Computed values

Q: What does an NMR calculation (GIPAW in r²SCAN-L) give for Cu12Si3S8 (Fm-3m) (element: Si)?
A: The largest span of ²⁹Si's shielding is 0 ppm.